Simulation summary

RuSi2 (Cmce) / r²SCANh / computed least direct gap: 1.24 eV / density: 6.31 g/cm³ / energy above competing phases: -49 meV/atom